crystal, symmetry, case, theory, result
Al3NbTi2, P-3m1, "In on the Al site (11-fold site), site fraction 1/18", PBEsol, lattice constant a 4.520 Å; lattice constant c 5.506 Å; mean distance from the doped site to its 11 nearest neighbours 2.889 Å; change in volume per atom 0.904 %
Tl3AsSe3, R3m, "Ge on the Tl site, site fraction 1/12", r2SCAN, lattice constant a 9.981 Å; lattice constant c 7.316 Å; mean distance from the doped site to its 3 nearest neighbours 2.564 Å; change in volume per atom -1.402 %